Task: estimate the EV93 result for Sc3Al3PNO6 in Cm.
Answer: average electron effective mass 1.07 m_0